Computed values

* aqueous-phase [B(C3H2O4)(OH)2]−, tetrahedral, singlet, ligand bound by 2 carboxyl O; ligand, in any protonation state: malonate: B3LYP-D4/C-PCM with no outer waters shortest boron–carboxyl oxygen bond length 1.517 angstrom, max r(B–O) for bound carboxyl O 1.534 angstrom, min. bond length (B-OH) 1.427 angstrom, maximum B–OH bond distance 1.434 angstrom
* aqueous [B(C2O4)(OH)(H2O)] complex, tetrahedral, singlet, ligand bound by 2 carboxyl O; ligand, in any protonation state: oxalate: B3LYP-D4/C-PCM with no outer waters shortest boron–carboxyl oxygen bond length 1.483 angstrom, max r(B–O) for bound carboxyl O 1.489 angstrom, length of the B–O(H) bond 1.387 angstrom, B–O(water) bond distance 1.563 angstrom